Simulation summary

Task: estimate the r²SCAN result for orthorhombic CaMg14Ga [Amm2, orthorhombic].
Answer: interstitial electron count per f.u. 0.40

Q: What does r²SCAN give for cubic Sc4IrAg [F-43m, cubic]?
A: The interstitial electron count per f.u. is 0.18.

Task: estimate the r²SCAN result for orthorhombic BaMg6 [Pnma, orthorhombic].
Answer: interstitial electron count per f.u. 0.30

Task: estimate the r²SCAN result for Y5Al2Bi [I4/mcm].
Answer: interstitial electron count per f.u. 0.12

Q: What does r²SCAN give for monoclinic Rh2GaAl8 [C2/m, monoclinic]?
A: The interstitial electron count per f.u. is 0.98.

Task: estimate the r²SCAN result for tetragonal Gd2Ag [I4/mmm, tetragonal].
Answer: interstitial electron count per f.u. 0.04

Task: estimate the r²SCAN result for monoclinic Sc8Zr4In [C2/m, monoclinic].
Answer: interstitial electron count per f.u. 0.07

Task: estimate the r²SCAN result for hexagonal MgHf2Zr6 [P-6m2, hexagonal].
Answer: interstitial electron count per f.u. 0.36